formula	case	theory	remark	Bader atomic charge Q of the attacked boron centre [e]	partial charge (Bader) on the leaving O [e]	AIM charge on the bromine atom from the reactant molecule [e]	Bader effective charge of the H atom that undergoes transfer [e]
borophosphosilicate glass with three B and two P to 14 Si (modelled as Si28B6P4O75)	reaction B-O + HBr → B-Br + H-O of one molecule with one B-O bond, at one 1.37 Å bond picked for a low transition state, with the attacked B bonded to 3 O, and the leaving O to 1 B and 1 Si at an angle of 118° to the bond, at the transition state	r2SCAN+rVV10	the glass is a bond-switching model; the attacked bond doesn't fully break	2.33	-1.54	-0.61	0.62